rev-vdW-DF2 predicts that monoclinic CuAgC8As6 (space group Cm) has a calculated band gap E_g of 0.00 eV. DFT (LDA) predicts that Cs2NaP (space group P63/mmc) (remark: doubtful: it relaxed to a cell whose proportions differ from the given one's by over 8%) has an effective mass of electrons of 0.18 mₑ. HSE12s predicts that CuZn5Ga4 (space group R-3m) (remark: doubtful: the k-mesh, or the interpolation on it, may be too coarse) has a density of electronic states g(E) within roughly 0.2 eV on either side of the Fermi level of 0.341 states/eV per atom. DD-r²SCANH predicts that HgN4H8Cl2 (space group C2/m) (on the lattice of ZnN4H8Cl2) has a calculated band gap E_g of 5.70 eV. rev-vdW-DF2 gives Sb4Se3 (space group R-3m) a lowest zone-centre optic mode frequency (negative when imaginary) of 33.45 cm^-1. mTASK gives orthorhombic Zn2OCl2 (space group Fddd) (under uniaxial strain of +1.5% in the [001] direction) a calculated band gap E_g of 4.25 eV. B1WC predicts that C6H15Cl3CuN2O (space group Pna21) (at 0.5 GPa) has a net spin moment of 0.04 μB/atom. DFT-r2SCAN gives monoclinic Bi2TaAsO8 (space group P2/c) an effective mass of electrons of 0.76 mₑ. DFT-r2SCAN predicts that trigonal NbW2MoTe8 (space group P3m1) (remark: doubtful: it includes the strain energy of another functional's geometry) has a ΔH_f of -0.24 eV atom⁻¹. vdW-DF-C09 gives cubic LiNbIrGa (space group F-43m) a calculated E_g (direct) of 1.163 eV. DFT-r2SCAN gives rhombohedral Gd2Rh3Al (space group R-3m) (P = 7.5 GPa) a net spin moment of 2.38 μB/atom. DFT-r2SCAN gives Ca2Co2SiN (space group Immm) a ΔH_f of -0.63 eV atom⁻¹.